Calculated properties

- Ca<sub>4</sub>PdO<sub>6</sub> [#167], under biaxial strain of -3.6% in the (0001) plane: HSE06@PBE calculated E<sub>g</sub> 3.55 eV
- CrW<sub>3</sub>C<sub>2</sub>N<sub>2</sub> [#42], under biaxial strain of +2.4% in the (001) plane: DFT-PBE near-Fermi-level density of states (DOS, window half-width ≈ 0.2 eV) 0.427 states/eV per atom, E<sub>strain</sub> 29.77 meV per atom, mean biaxial stress (tension positive) 19.20 GPa
- Co<sub>2</sub>NiSi<sub>6</sub> [#164], under biaxial strain of -0.5% in the (0001) plane: PET-OMat-S (machine-learned potential) E<sub>strain</sub> 0.542 meV per atom, mean biaxial stress (tension positive) -1.385 GPa
- Cr<sub>2</sub>In [#139]: SevenNet-l3i5 (machine-learned potential) frequency of the lowest Γ-point optical mode (negative values denote imaginary frequencies) -94.15 cm-1
- Li<sub>4</sub>CoCuIn<sub>2</sub> [#160], under biaxial strain of -0.75% in the (11-20) plane: DFT-PBEsol near-Fermi-level density of states (DOS, window half-width ≈ 0.2 eV) 0.527 states/eV per atom, spin polarisation near the Fermi level -14.58 %, maximum atom-resolved spin moment 0.275 μ_B, E<sub>strain</sub> 0.675 meV per atom, mean biaxial stress (tension positive) -0.990 GPa
- Na<sub>4</sub>CaCS [#187], shear strain of +4.5% between the [11-20] and [0001] directions: DFT-PBEsol mean distance to the closest neighbouring atom 2.685 Å, distance from carbon to the closest atom in its first coordination shell 2.594 Å, longest C–X distance (X = first-shell neighbor) 2.595 Å
- MgHg<sub>3</sub>ZnTe<sub>5</sub> [#44], under biaxial strain of +1.5% in the (100) plane: PET-OMAD-S (machine-learned potential) E<sub>strain</sub> 2.973 meV per atom, mean biaxial stress (tension positive) 0.963 GPa
- BiMn<sub>2</sub>VO<sub>7</sub> [#8], under biaxial strain of -1% in the (001) plane: PBE+U total magnetic moment per atom 0.73 μB/atom
- Cu3Au-type FeAu<sub>3</sub>: DFT-PBE (remark: not the ground state; doubtful) mean magnitude of the group velocity on the Fermi surface 2.174 10⁵ m/s
- BaCaMg4P4 [P2/m], +3% biaxial strain in the (100) plane, other dimensions held: DFT (r2SCAN) mean distance to the closest neighbouring atom 2.726 Å, distance from barium to the closest atom in its first coordination shell 3.248 Å, longest Ba–X distance (X = first-shell neighbor) 3.268 Å
- ordered InSe<sub>0.5</sub>S<sub>0.5</sub> [#187], under biaxial strain of +2% in the (0001) plane: r²SCAN+D3(BJ) harmonic average of the effective mass of holes over crystal directions 0.214 m0, E<sub>strain</sub> 6.038 meV per atom, mean biaxial stress (tension positive) 1.689 GPa
- FePt<sub>2</sub>Ni<sub>9</sub> [#65]: DFT-PBE total magnetic moment per atom 0.80 μB/atom